Computed values

C₁₂H₁₂CdCl₂N₂O₂ (space group P-1)
functional: r2SCAN+rVV10
theoretical band gap: 2.9 eV

antiperovskite Mg₃BiN
functional: HSE06
theoretical band gap: 1.3 eV